{"formula": "β-Ga2O3", "sg": "C2/m, #12", "case": "beryllium-lithium pair (Be_Ga–Li_Ga), charge -2, spin 1/2, on the Ga site with 4 O at a mean 1.84 Å and the Ga site with 6 O at a mean 2.00 Å, about C1 symmetry, nucleus: O with 3 Ga at 1.86 to 1.95 Å, 2.67 Å from the atom with the most spin", "xc": "HSE06", "isotropic hyperfine parameter a for ¹⁷O [MHz]": -13.9, "anisotropic ¹⁷O hyperfine coupling constant b (A∥ = a + 2b) [MHz]": -10.5, "electric quadrupole interaction constant eQV_zz/h of O-17 [MHz]": 5.23, "η_EFG": 0.06, "atomic spin population (Voronoi partitioning) [electrons]": 0.056, "integrated s spin density inside the atomic PAW sphere [electrons]": 0.002}
{"formula": "baddeleyite (ZrO2)", "case": "ruthenium incorporated on the zirconium sublattice (Ru_Zr), charge -1, spin 1/2, about C1 symmetry, nucleus: O with 3 Zr at 2.13 to 2.28 Å and 1 Ru at 2.23 Å, 2.23 Å from the atom with the most spin", "xc": "r2SCAN on HSE06 geometries", "remark": "in a test radical the isotropic part was over 25% off the all-electron value", "isotropic hyperfine parameter a for ¹⁷O [MHz]": -7.16, "anisotropic ¹⁷O hyperfine coupling constant b (A∥ = a + 2b) [MHz]": -2.51}
{"formula": "alpha-Al2O3", "sg": "R-3c, #167", "case": "zinc-hydrogen pair (Zn_Al–H_i), charge +2, spin 1, about C1 symmetry, nucleus: O with 3 Al at 1.88 to 2.00 Å, 2.72 Å from the atom with the most spin", "xc": "r2SCAN on HSE06 geometries", "remark": "in a test radical the isotropic part was over 25% off the all-electron value", "isotropic hyperfine parameter a for ¹⁷O [MHz]": -44.7, "anisotropic ¹⁷O hyperfine coupling constant b (A∥ = a + 2b) [MHz]": -53.4}
{"formula": "ordered Hf0.5Zr0.5O2", "sg": "Pc, #7", "case": "tantalum-oxygen pair (Ta_Hf–O_i), polar orthorhombic phase, Hf and Zr in alternate (001) planes, charge -2, spin 1/2, about C1 symmetry, nucleus: O with 1 Ta at 2.03 Å, 1 Hf at 2.12 Å and 1 Zr at 2.18 Å, 2.03 Å from the atom with the most spin", "xc": "PBEsol on HSE06 geometries", "isotropic hyperfine parameter a for ¹⁷O [MHz]": 1.59, "anisotropic ¹⁷O hyperfine coupling constant b (A∥ = a + 2b) [MHz]": -4.67, "electric quadrupole interaction constant eQV_zz/h of O-17 [MHz]": 2.18, "atomic spin population (Voronoi partitioning) [electrons]": 0.048}
{"formula": "quartz (SiO2)", "sg": "P3_221, #154", "case": "rhenium incorporated on the silicon sublattice (Re_Si), charge +2, spin 1/2, about C2 symmetry, nucleus: O with 1 Si at 1.73 Å and 1 Re at 1.77 Å, 1.77 Å from the atom with the most spin, mean of 2 alike", "xc": "r2SCAN on HSE06 geometries", "remark": "in a test radical the isotropic part was over 25% off the all-electron value", "isotropic hyperfine parameter a for ¹⁷O [MHz]": -12.5, "anisotropic ¹⁷O hyperfine coupling constant b (A∥ = a + 2b) [MHz]": -18.2}
{"formula": "ferroelectric orthorhombic HfO2", "case": "fluorine-scandium pair (F_O–Sc_Hf), charge +1, spin 1/2, on the O site with 3 Hf at a mean 2.10 Å, about C1 symmetry, nucleus: O with 4 Hf at 2.14 to 2.24 Å, 2.69 Å from the atom with the most spin", "xc": "PBEsol on HSE06 geometries", "remark": "a lower, rearranged state exists; the electron may be partly the host's own", "isotropic hyperfine parameter a for ¹⁷O [MHz]": -0.08, "anisotropic ¹⁷O hyperfine coupling constant b (A∥ = a + 2b) [MHz]": -3.52, "electric quadrupole interaction constant eQV_zz/h of O-17 [MHz]": -1.63, "atomic spin population (Voronoi partitioning) [electrons]": 0.020}
{"formula": "cubic Y2O3", "case": "hydrogen-hydrogen pair (H_i–H_i), charge +1, spin 1/2, about C1 symmetry, nucleus: O with 4 Y at 2.26 to 2.33 Å and 1 H at 2.40 Å, 2.4 Å from the atom with the most spin", "xc": "r2SCAN on HSE06 geometries", "remark": "this charge is never the stable one; in a test radical the isotropic part was over 25% off the all-electron value", "isotropic hyperfine parameter a for ¹⁷O [MHz]": -20.7, "anisotropic ¹⁷O hyperfine coupling constant b (A∥ = a + 2b) [MHz]": -12.6}
{"formula": "HfSiO4", "sg": "I4_1/amd, #141", "case": "lanthanum-yttrium pair (La_Hf–Y_Hf), charge 0, spin 1, about C1 symmetry, nucleus: O with 1 Si at 1.65 Å and 1 Hf at 2.09 Å, with the most spin", "xc": "DD-PBE0 on HSE06 geometries", "remark": "the defect's images may have set the spin's place", "isotropic hyperfine parameter a for ¹⁷O [MHz]": -28.4, "anisotropic ¹⁷O hyperfine coupling constant b (A∥ = a + 2b) [MHz]": -46.9, "electric quadrupole interaction constant eQV_zz/h of O-17 [MHz]": -9.55, "atomic spin population (Voronoi partitioning) [electrons]": 0.572}
{"formula": "rutile SnO2", "sg": "P4_2/mnm, #136", "case": "nickel incorporated on the tin sublattice (Ni_Sn), charge -1, spin 3/2, about D2h symmetry, nucleus: O with 1 Ni at 2.03 Å and 2 Sn at 2.03 to 2.04 Å, 2.03 Å from the atom with the most spin, mean of 4 alike", "xc": "PBEsol on HSE06 geometries", "remark": "the ground state is unsure", "isotropic hyperfine parameter a for ¹⁷O [MHz]": -19.5, "anisotropic ¹⁷O hyperfine coupling constant b (A∥ = a + 2b) [MHz]": -4.92, "electric quadrupole interaction constant eQV_zz/h of O-17 [MHz]": 6.00, "atomic spin population (Voronoi partitioning) [electrons]": 0.144}
{"formula": "argutite (GeO2)", "case": "arsenic-vacancy pair (As_Ge–V_O), charge 0, spin 1/2, about Cs symmetry, nucleus: O with 2 Ge at 1.84 to 1.85 Å and 1 As at 2.00 Å, 3.49 Å from the atom with the most spin, mean of 2 alike", "xc": "HSE06", "remark": "this charge is never the stable one", "isotropic hyperfine parameter a for ¹⁷O [MHz]": -17.9, "anisotropic ¹⁷O hyperfine coupling constant b (A∥ = a + 2b) [MHz]": -2.81, "electric quadrupole interaction constant eQV_zz/h of O-17 [MHz]": 7.64, "η_EFG": 0.12, "atomic spin population (Voronoi partitioning) [electrons]": 0.017, "integrated s spin density inside the atomic PAW sphere [electrons]": 0.002}
{"formula": "MgO", "sg": "Fm-3m", "case": "Al on Mg's site next to a vacancy of Mg, charge +1, spin 1, about C2v symmetry, nucleus: O with 6 Mg at 2.08 to 2.16 Å, 2.93 Å from the atom with the most spin, mean of 4 alike", "xc": "DD-PBE0 on HSE06 geometries", "isotropic hyperfine parameter a for ¹⁷O [MHz]": -1.40, "anisotropic ¹⁷O hyperfine coupling constant b (A∥ = a + 2b) [MHz]": -2.23, "electric quadrupole interaction constant eQV_zz/h of O-17 [MHz]": -0.65, "atomic spin population (Voronoi partitioning) [electrons]": 0.023}
{"formula": "ZnO", "case": "bismuth incorporated on the zinc sublattice (Bi_Zn), charge +2, spin 1/2, about C3v symmetry, nucleus: O with 3 Zn at 2.05 to 2.08 Å and 1 Bi at 2.10 Å, with the most spin, mean of 3 alike", "xc": "DD-PBE0 on HSE06 geometries", "isotropic hyperfine parameter a for ¹⁷O [MHz]": -62.5, "anisotropic ¹⁷O hyperfine coupling constant b (A∥ = a + 2b) [MHz]": -33.8, "electric quadrupole interaction constant eQV_zz/h of O-17 [MHz]": -4.31, "atomic spin population (Voronoi partitioning) [electrons]": 0.192}
{"formula": "ZrSiO4", "sg": "I4_1/amd, #141", "case": "vacancy-hydrogen pair (V_O–H_i), charge 0, spin 1/2, about Cs symmetry, nucleus: O with 1 Si at 1.62 Å and 2 Zr at 2.12 to 2.25 Å, 4.42 Å from the atom with the most spin, mean of 2 alike", "xc": "r2SCAN on HSE06 geometries", "remark": "this charge is never the stable one; in a test radical the isotropic part was over 25% off the all-electron value", "isotropic hyperfine parameter a for ¹⁷O [MHz]": -17.5, "anisotropic ¹⁷O hyperfine coupling constant b (A∥ = a + 2b) [MHz]": -1.79}